Cd on Hf's site in monoclinic HfO2 (P21/c) (charge -1, spin 1/2, about C1 symmetry, nucleus: O with 2 Hf at 2.08 to 2.13 Å, 1 O at 2.39 Å and 1 Cd at 2.46 Å, with the most spin) was studied in r2SCAN on HSE06 geometries (remark: this charge is never the stable one; in a test radical the isotropic part was over 25% off the all-electron value), where its ¹⁷O hyperfine coupling (A_xx + A_yy + A_zz)/3 equals -80.1 MHz and its A_dip(¹⁷O) (A∥ = A_iso + 2A_dip) equals -98.7 MHz.